First-principles data

ZrTa3C4 in I4/mmm, neutral C vacancy (next to 5 Ta and 1 Zr), 40-atom cell
functional: r2SCAN
D(E) averaged from about 0.4 eV below to about 0.4 eV above E_F: 0.289 states/eV per atom

monoclinic Bi2GeLa6Te3 in C2/m, monoclinic
functional: HISS
D(E) averaged from about 0.4 eV below to about 0.4 eV above E_F: 0.300 states/eV per atom

cubic NiTi2 in Fd-3m, cubic
functional: TASK
D(E) averaged from about 0.4 eV below to about 0.4 eV above E_F: 1.074 states/eV per atom

rhombohedral Al4LaPd2Rh in R-3m, rhombohedral, neutral La vacancy defect (Vac_La), 32-atom simulation cell
functional: WC
D(E) averaged from about 0.4 eV below to about 0.4 eV above E_F: 0.461 states/eV per atom